First-principles data

We ran DFT-PBEsol on As₂FeAlO₆ (No. 12) and found that its average distance from the As site to its first coordination shell is 1.796 Å.
When GaY₂BAs₄ (No. 6) is calculated with DFT-PBEsol, the average distance from the As site to its first coordination shell is 2.248 Å.